Calculated properties

Ac2SeSCl2 (space group P-4m2) | PBEsol | highest phonon frequency at q = 0 for the cell used in the calculation: 236.7 cm-1 | AcSCl–AcSeCl mixing energy (F-43m endmembers as reference): 2.875 meV atom⁻¹
Sc2HfMn (space group P4/mmm) | PBEsol | DOS within ~0.2 eV of EF: 1.633 states/eV per atom | average Fermi velocity: 2.092 10⁵ m/s | DOS spin polarization near EF: -36.82 % | VRH shear modulus G: 29.10 GPa | Hill Young's modulus EH: 77.71 GPa | elastic stiffness constant C11: 119.9 GPa
trigonal TiSiC2 (space group P3m1) | PET-OMat-S (machine-learned potential) | elastic stiffness constant C44: 66.61 GPa | Hill-averaged Poisson ratio: 0.303 | polycrystalline longitudinal sound velocity: 9.045 km/s | isotropic aggregate VS: 4.809 km/s | Debye temperature (elastic): 701.3 K
RbK2NaBr4 (space group P2/m), -1.5% biaxial strain in the (001) plane | r2SCAN (remark: without LO-TO splitting) | highest phonon wavenumber at q = 0 (without LO–TO splitting): 152 cm-1